Calculated properties

RPBE run on Cu_4 on clean Ti-terminated TiN(111), lowest-energy structure found, unreacted with the surface (remark: the same calculation in r2SCAN+rVV10 missed its lab check; the program warned about an electronic state; the slab's magnetism may be an artefact) finished: energy gain per atom on clustering of isolated adatoms (positive if clustering is favorable) = 0.14 eV, binding energy of one atom to the rest of the adsorbed cluster, relative to an isolated adatom (positive if bound) = 0.19 eV, formation energy per metal atom (reference: bulk metal) = -0.20 eV, energy released per atom on forming the adsorbed cluster from free gas-phase atoms (positive if exothermic) = 3.24 eV, binding energy relative to separate adsorbed clusters of 2 and 2 atoms (positive if bound) = 0.27 eV
RPBE run on 3-atom W nucleus on a Ta(110) substrate, lowest-energy structure found, unreacted with the surface (remark: the same calculation in r2SCAN+rVV10 missed its lab check) finished: energy gain per atom on clustering of isolated adatoms (positive if clustering is favorable) = 0.39 eV, binding energy of one atom to the rest of the adsorbed cluster, relative to an isolated adatom (positive if bound) = 0.73 eV, formation energy per metal atom (reference: bulk metal) = 1.18 eV, energy released per atom on forming the adsorbed cluster from free gas-phase atoms (positive if exothermic) = 6.47 eV
r2SCAN+rVV10 run on Cu_3/graphene, lowest-energy structure found, unreacted with the surface (remark: this method missed its lab check) finished: energy gain per atom on clustering of isolated adatoms (positive if clustering is favorable) = 1.24 eV, binding energy of one atom to the rest of the adsorbed cluster, relative to an isolated adatom (positive if bound) = 1.64 eV, formation energy per metal atom (reference: bulk metal) = 2.28 eV, energy released per atom on forming the adsorbed cluster from free gas-phase atoms (positive if exothermic) = 1.86 eV
PBEsol run on Ru_4 on α-Al2O3(0001) with 15.3 μ-OH per nm² (hydroxylated surface), lowest-energy structure found, unreacted with the surface (remark: the same calculation in r2SCAN+rVV10 missed its lab check; rests on an intact structure that is metastable against reacting with the surface) finished: energy gain per atom on clustering of isolated adatoms (positive if clustering is favorable) = 3.17 eV, binding energy of one atom to the rest of the adsorbed cluster, relative to an isolated adatom (positive if bound) = 5.05 eV
r2SCAN+rVV10 run on 2-atom gold nucleus on α-cristobalite SiO2(101) bearing 4.9 single (non-geminal) silanols per nm², lowest-energy structure found, unreacted with the surface (remark: this method missed its lab check) finished: energy gain per atom on clustering of isolated adatoms (positive if clustering is favorable) = 1.37 eV, binding energy of one atom to the rest of the adsorbed cluster, relative to an isolated adatom (positive if bound) = 2.75 eV, formation energy per metal atom (reference: bulk metal) = 1.90 eV, energy released per atom on forming the adsorbed cluster from free gas-phase atoms (positive if exothermic) = 1.92 eV
rev-vdW-DF2 run on Ni_3/Ge(100)-p(2×2), clean, asymmetric dimers, lowest energy found, reactions with the surface allowed (remark: the same calculation in r2SCAN+rVV10 missed its lab check; an atom lies within the surface; it reacts with the surface, and a lower structure may well be missing) finished: energy gain per atom on clustering of isolated adatoms (positive if clustering is favorable) = 0.30 eV, formation energy per metal atom (reference: bulk metal) = 0.42 eV
HSE06+D3(BJ)//r2SCAN+rVV10 run on a 4-atom W cluster on bare Si(100), with buckled dimers (p(2×2)), lowest form found, unreacted with the surface (remark: the same calculation in r2SCAN+rVV10 missed its lab check; may include a change of the surface itself; an atom lies within the surface; a much lower form may have been missed; rests on an intact structure that is metastable against reacting with the surface; the program warned about an electronic state; the flat form isn't level) finished: energy gain per atom on clustering of isolated adatoms (positive if clustering is favorable) = 0.96 eV
PBEsol run on 3-atom Cu nucleus on a Mo(110) substrate, lowest-energy structure found, unreacted with the surface (remark: the same calculation in r2SCAN+rVV10 missed its lab check) finished: energy gain per atom on clustering of isolated adatoms (positive if clustering is favorable) = 0.20 eV, binding energy of one atom to the rest of the adsorbed cluster, relative to an isolated adatom (positive if bound) = 0.33 eV, formation energy per metal atom (reference: bulk metal) = 0.13 eV, energy released per atom on forming the adsorbed cluster from free gas-phase atoms (positive if exothermic) = 3.94 eV